Computed values

| Crystal | System | Theory | Remark | ΔE_HOMO relative to the polar Pca2_1 phase, aligned at the anions [eV] | CBM relative to the polar Pca21 phase's CBM, anion-aligned [eV] |
|---|---|---|---|---|---|
| monoclinic P21/c Hf0.75Zr0.25O2 with 3.12% cation-site Ca doping and 1.56% of O sites vacant for charge compensation | stress-free, one quasi-random Hf23Zr8CaO63 cell | HSE06 on r2SCAN+rVV10 geometries | not checked against measurements | 0.03 | 0.24 |
| Hf0.5Zr0.5O2 in the antipolar Pbca structure, dual-substituted on the cation sublattice with 3.12% Sc and 3.12% P | stress-free, one quasi-random Hf15Zr15ScPO64 cell | HSE06 on r2SCAN+rVV10 geometries | not checked against measurements | -0.02 | -0.08 |
| vacancy-compensated C-doped ZrO2 (monoclinic, P21/c) with 3.12% C on anion sites and 3.12% vacancies on O sites | stress-free, Zr32C2O60 cell | HSE06 on r2SCAN+rVV10 geometries | not checked against measurements | -0.14 | 0.01 |
| monoclinic (P21/c) ZrO2 with Si on 6.25% of the cation sites and Ce on 6.25% of the cation sites | stress-free, one quasi-random Zr28Si2Ce2O64 cell | HSE06 on r2SCAN+rVV10 geometries | not checked against measurements; the monoclinic phase is strongly distorted | -0.14 | -0.06 |
| monoclinic (P21/c) Hf0.5Zr0.5O2 with Mg on 6.25% of the cation sites and Ta on 12.5% of the cation sites | stress-free, one quasi-random Hf13Zr13Ta4Mg2O64 cell | HSE06 on r2SCAN+rVV10 geometries | not checked against measurements | -0.14 | -0.07 |
| non-polar orthorhombic (Pbcn) ZrO2 with Se on 3.12% of the anion sites | stress-free, Zr32O62Se2 cell | HSE06 on r2SCAN+rVV10 geometries | not checked against measurements | -1.16 | 0.11 |
| antipolar Pbca phase of Hf0.75Zr0.25O2 with 6.25% Ge substitution on the cation sublattice | stress-free, one quasi-random Hf23Zr7Ge2O64 cell | HSE06 on r2SCAN+rVV10 geometries | not checked against measurements | 0.12 | -0.30 |
| ZrO2 in the monoclinic P21/c phase, anion-doped with S on 6.25% of anion sites | stress-free, Zr32O60S4 cell | HSE06 on r2SCAN+rVV10 geometries | not checked against measurements | 0.23 | 0.07 |